Ti₃Cu₂Ga intermetallic (P4/mmm)
functional: PET-MAD-S 1.6 (machine-learned potential)
lowest optical phonon frequency at Γ (imaginary shown as negative): 100.5 1/cm

Mg₅Sn₂ intermetallic (Ibam)
functional: PET-OMat-S (machine-learned potential)
lowest optical phonon frequency at Γ (imaginary shown as negative): 38.75 1/cm

HfNi₂Cu intermetallic (I4/mmm)
functional: PET-OMat-S (machine-learned potential)
lowest optical phonon frequency at Γ (imaginary shown as negative): 125.7 1/cm

Zr₄InGeN₂ (P6̄m2)
functional: MACE-MPA-0 (machine-learned potential)
lowest optical phonon frequency at Γ (imaginary shown as negative): 66.93 1/cm

NiCu₅Al₄ intermetallic (Cm)
functional: PET-OMat-S (machine-learned potential)
lowest optical phonon frequency at Γ (imaginary shown as negative): 95.86 1/cm

La₃RuSn intermetallic (P2₁/m)
functional: MACE-MPA-0 (machine-learned potential)
lowest optical phonon frequency at Γ (imaginary shown as negative): 37.50 1/cm

WNi₃Zn₂ intermetallic (P4/mmm)
functional: DFT (PBEsol)
lowest optical phonon frequency at Γ (imaginary shown as negative): 95.58 1/cm

TiWCr2N2 (P4mm)
functional: DFT (PBEsol)
lowest optical phonon frequency at Γ (imaginary shown as negative): 138.1 1/cm